[DFT (r2SCAN)] amorphous oxide of In and Zn in the atomic ratio 5:1, In atom (bonded to 5 O; 3.49 Å from the defect) at two interstitial H from a split H2 (charge 0; as one H on metal and a hydroxyl; the metals nearest to either H are In at 1.8 Å, Zn at 2.3 Å, In at 2.6 Å, In at 2.8 Å and In at 3.2 Å) (remark: such values missed their lab check, which had only other elements; a learned potential made the glass): C_Q(¹¹⁵In) = 185 MHz, quadrupolar asymmetry = 0.53
[HSE06 on r2SCAN geometries] amorphous oxide with a metal composition of In:Ga:Zn = 4:1:1, In atom (bonded to 6 O; 3.91 Å from the defect) at interstitial H (charge +1; as a hydroxyl; nearest metals Ga at 2.6 Å, In at 2.6 Å, In at 2.8 Å, In at 3.0 Å and In at 3.3 Å) (remark: such values missed their lab check, which had only other elements; a learned potential made the glass; the structure isn't a minimum in HSE06; includes a lasting rearrangement of the glass): C_Q(¹¹⁵In) = 122 MHz
[LAK on r2SCAN geometries] amorphous oxide of In and Ga in the atomic ratio 3:1, In atom (neighbours O at 2.07, 2.12, 2.25, 2.25 and 2.35 Å; nearest metal Ga at 3.24 Å; 3.9 Å from the defect) at an O vacancy (charge +2; the missing O was bonded to 2 In and 1 Ga; nearest metals Ga at 2.0 Å, In at 2.5 Å, In at 3.0 Å, In at 3.2 Å and Ga at 3.4 Å) (remark: such values missed their lab check, which had only other elements; a learned potential made the glass; includes a lasting rearrangement of the glass): C_Q(¹¹⁵In) = -225 MHz, quadrupolar asymmetry = 0.40
[DFT (r2SCAN)] amorphous In-Ga oxide (In:Ga = 1:2), In atom (bonded to 6 O; 2.97 Å from the defect) at an O vacancy holding one H (charge -1; as H on metal; the missing O was bonded to 3 Ga; nearest metals Ga at 2.0 Å, Ga at 2.0 Å, Ga at 2.6 Å, In at 3.2 Å and Ga at 3.3 Å) (remark: such values missed their lab check, which had only other elements; a learned potential made the glass; metals trap two of the electrons, and in HSE06 such forms are almost never as stable as charge +1): C_Q(¹¹⁵In) = -349 MHz, quadrupolar asymmetry = 0.82
[LAK on r2SCAN geometries] amorphous In-Ga oxide (In:Ga = 2:1), In atom (bonded to 5 O; 2.69 Å from the defect) at an O vacancy holding two H (charge +2; as one H on metal and a hydroxyl; the missing O was bonded to 4 In; nearest metals In at 2.1 Å, In at 2.2 Å, In at 2.5 Å, In at 2.6 Å and Ga at 3.6 Å) (remark: such values missed their lab check, which had only other elements; a learned potential made the glass): C_Q(¹¹⁵In) = -164 MHz
[LAK on r2SCAN geometries] amorphous In-Ga-Zn oxide (In:Ga:Zn = 10:1:1), In atom (bonded to 6 O at 2.06 to 2.29 Å) (the higher in coupling of 2 such), defect-free, quenched sample 5 (remark: such values missed their lab check, which had only other elements; a learned potential made the glass): C_Q(¹¹⁵In) = 179 MHz
[LAK on r2SCAN geometries] amorphous In-Zn oxide (In:Zn = 2:1), In atom (bonded to 6 O at 2.12 to 2.37 Å), defect-free, quenched sample 4 (remark: such values missed their lab check, which had only other elements; a learned potential made the glass): C_Q(¹¹⁵In) = 227 MHz
[r2SCAN with semicore states] amorphous In-Ga-Zn oxide (In:Ga:Zn = 3:2:1), In atom (bonded to 5 O at 2.06 to 2.15 Å), defect-free, quenched sample 6 (remark: such values missed their lab check, which had only other elements; a learned potential made the glass): C_Q(¹¹⁵In) = 219 MHz